r2SCAN predicts that AgAuF₂ in R3̄m, rhombohedral has a formation energy of -0.9 eV/atom.
r2SCAN gives Ba₂CuGa₄Ge₃ in P4̄m2, tetragonal an absorption of a small sphere in water (400 to 700 nm) of 13 μm²/μm³ and an absorption of a small sphere in water (700 to 1350 nm) of 4.7 μm²/μm³.
r²SCAN+U predicts that AlCrMgO₄ spinel in Imma, orthorhombic has an elastic constant (C11) of 339 GPa, an elastic constant (C12) of 86.8 GPa, an elastic constant (C13) of 147 GPa, an elastic constant (C22) of 320 GPa, an elastic constant (C23) of 163 GPa and an elastic constant (C33) of 289 GPa.
r2SCAN predicts that C₂CoPa₂ in I4/mmm, tetragonal has a unscreened plasma energy of free electrons of 2.75 eV, a least unscreened plasma energy over polarisations of 1.36 eV, a lowest plasmon of 16.95 eV, a sunlight absorbed by an opaque piece of 50 %, a daylight through a 10 nm film of 21 % and a width of hyperbolic range of 0.00 eV.
r2SCAN gives NiPdY₂ in Pmc2₁, orthorhombic an interband ε2 (0.5 eV) of 44, an interband ε2 (0.75 eV) of 49, an interband ε2 (1 eV) of 33, an interband ε2 (1.25 eV) of 28, an interband ε2 (1.5 eV) of 23 and an interband ε2 (2 eV) of 18.
r²SCAN+rVV10 gives Na₂PuSnTe₄ in P2/m, monoclinic a plasma frequency of 1.88 eV, a rms Fermi velocity of 3.40 ×10⁵ m/s, a resistivity times mean free path of 50.1 ×10⁻¹⁶ Ω m², a lowest plasma frequency of 1.23 eV, a highest plasma frequency of 2.28 eV and a resistivity times mean free path along best axis of 34.9 ×10⁻¹⁶ Ω m².
r2SCAN predicts that Hf₂InZr in P4/mmm, tetragonal has an absorption of a small sphere in water (400 to 700 nm) of 16 μm²/μm³ and an absorption of a small sphere in water (700 to 1350 nm) of 4.1 μm²/μm³.
r²SCAN+rVV10 predicts that C₂₀H₁₂CuN₂O₄ in P2₁/c, monoclinic has an electron density of states mass of 15 m_e, an effective density of conduction states at 300 K of 1.5e+21 per cm³, a distance to the next conduction band of its spin of 0.18 eV, a hole density of states mass of 11 m_e, an effective density of valence states at 300 K of 9.8e+20 per cm³ and a distance to the next valence band of its spin of 0.49 eV.